Simulation summary

At the HSE06+BSE level, r-BN (at a pressure of 3 GPa) shows a lowest direct exciton binding energy of 0.758 eV, an optical gap (lowest bright exciton) of 5.292 eV and an index of refraction n at a wavelength of 589 nm accounting for electron-hole attraction of 2.246. When BN (cubic, F-43m) at ambient pressure is measured, the refractive index is 2.12. When BN (hexagonal, P63/mmc) at ambient pressure is measured, the exciton binding energy is 0.13 eV.
At the HSE06+BSE level, ferroelectric LiNbO3 (+1% (0001) biaxial strain) shows a lowest direct exciton binding energy of 0.709 eV, an optical gap (lowest bright exciton) of 4.535 eV and an index of refraction n at a wavelength of 589 nm accounting for electron-hole attraction of 2.361. Measurements on unstrained LiNbO3 (R3c) find a refractive index of 2.29 (at 633 nm, zero field).